monoclinic hafnium oxide in P2_1/c, Mg-for-Hf substitution (Mg_Hf), overall spin moment 1 μB when the defect charge is -1, 0 μB when it is -2; HSE06 (remark: one charge is never the lowest (negative U); the host also self-traps holes; such energies were too low in their lab check); vertical valence-band-to-defect transition energy, initial charge -1: 2.45 eV